Formula & Symmetry & Method & Result \\
\hline
FeCu3 & P4/mmm & r²SCAN & C11 291 GPa; C12 63.2 GPa; C13 132 GPa; C33 217 GPa; C44 95.4 GPa; C66 24.1 GPa \\
Ba6YCu3O11 & Cm & r²SCAN & C11 94.7 GPa; C12 68.2 GPa; C13 54.0 GPa; C22 137 GPa; C23 53.3 GPa; C33 187 GPa \\